We ran r2SCAN on a Σ5(210) grain boundary in Mo and found that its excess volume ΔV/A is 0.272 Å and its area-specific resistance is 0.848 fΩ m².
We ran r2SCAN (our DFT code, on a learned potential's structure, coarse mesh) on a Σ11(332) grain boundary in molybdenum with sulfur occupying interstitial position 2 and found that its grain boundary segregation energy per defect is -2.39 eV.
We ran the mean of r2SCAN and BEEF-vdW on oxygen on -2.2%-strained Tc_ML/Pd(111) and found that its adsorption energy of atomic oxygen at 1/4 monolayer coverage is -3.68 eV, its perpendicular O–substrate stretch at θ = 1/4 ML is 485 cm-1 and its energy of surface–subsurface layer interchange in the presence of chemisorbed O is 0.76 eV per atom.
When a coincidence site lattice grain boundary in copper (Σ = 17, (410) boundary plane) is calculated with PET-MAD (a learned potential), the grain boundary energy is 0.957 J/m² and the excess volume ΔV/A is 0.257 Å.
We ran r2SCAN on a (10-11) grain boundary in Ru with interstitial O at site 1 and substitutional O at the loose site and found that its excess volume ΔV/A is 1.47 Å and its area-specific resistance is 1.292 fΩ m².
We ran HSE06 (VASP, free layers: 2, k points: 12, layers: 4) on oxygen on Co(0001) at +3% strain and found that its adsorption energy of atomic oxygen at 1/4 monolayer coverage is -1.92 eV and its work function shift at 1/4 ML coverage is 0.96 eV.
When O/Pt(111) (ε = -1%) is calculated with HSE06 (VASP), the adsorption energy of atomic oxygen at 1/4 monolayer coverage is -0.94 eV and the work function shift at 1/4 ML coverage is 0.18 eV.
When a Σ11(332) grain boundary in Rh (second structure) with S at interstitial site 1 in a 2-fold supercell is calculated with r2SCAN (VASP, on a learned potential's structure, cutoff ev: 450, mesh ang: 32, semicore: True), the grain boundary segregation energy per defect is -2.63 eV.